BaPb2C2O6F2 (space group R-3m)
functional: r²SCAN+rVV10
theoretical band gap: 4.7 eV

B2 RhIn, Sb substituting for In (SbIn), 1 out of 16
functional: r2SCAN meta-GGA
ΔE_sub: 1.0 eV

AgCrTiS4 (space group P2/m), neutral Cr-on-Ti antisite (CrTi), 28 atoms per supercell
functional: DFT (PBEsol)
M_tot per cell: 14 Bohr magnetons
maximum local spin moment: 2.527 Bohr magnetons

TiPt2Se3Te3 (space group P3m1)
functional: rVV10
electronic DOS in a window of about ±0.4 eV centered on the Fermi energy: 0.510 states/eV per atom
spin polarization near the Fermi level: 27.68 %
maximum local spin moment: 0.382 Bohr magnetons

Ba3Ca (space group C2/m)
functional: HSE03
electronic DOS in a window of about ±0.4 eV centered on the Fermi energy: 1.519 states/eV per atom

Co3Ni2 (space group R-3m)
functional: DFT (PBEsol)
magnetic moment per atom: 1.2 μ_B/atom
measured: Co0.6Ni0.4 (alloy, Fm-3m): saturation moment per atom = 1.33 μB

Mg5La2Y (space group C2/m), Hf substituting for Y (HfY), 1 out of 4
functional: DFT (PBEsol)
electronic DOS in a window of about ±0.4 eV centered on the Fermi energy: 0.857 states/eV per atom

MnFe3Si4 (space group R3), Co substituting for Fe (CoFe), 1 out of 12
functional: r2SCAN meta-GGA
electronic DOS in a window of about ±0.4 eV centered on the Fermi energy: 0.513 states/eV per atom
spin polarization near the Fermi level: -53.07 %
M_tot per cell: 19.52 Bohr magnetons
maximum local spin moment: 2.387 Bohr magnetons

Ti4IrAu (space group P4/mmm), (101) surface, 11.6 Å film
functional: r²SCAN+SOC
remark: doubtful: it includes the strain energy of another functional's geometry
specific surface energy: 2.3 J/m2

K2AuCoO4 (space group Amm2), (010) facet, 4.4 Å thin film
functional: HSE06 hybrid DFT
mean nearest-neighbour distance: 2.020 angstrom
slab thickness between the outermost nuclei: 2.505 angstrom
minimum interatomic distance: 1.813 angstrom

Ca2La2Pd2CuAg (space group Cm)
functional: DFT (PBEsol)
electronic DOS in a window of about ±0.4 eV centered on the Fermi energy: 0.681 states/eV per atom
G_VRH: 20.63 GPa
aggregate Young's modulus Y (VRH): 55.05 GPa
frequency of the highest optical mode at Γ in the computed cell: 192.3 1/cm
energy relative to the composition-weighted average of CaLaPdCu and CaLaPdAg in their Amm2 forms: 3.085 meV per atom
isotropic Poisson ratio (VRH): 0.334

Ga7P6As (space group R3), neutral Ga-site vacancy (VGa) (site 2 of 3), 28-site supercell, all Δμ = 0 relative to the elemental phases
functional: HSE06 hybrid DFT
remark: doubtful: it includes the strain energy of another functional's geometry
formation enthalpy: 5.3 eV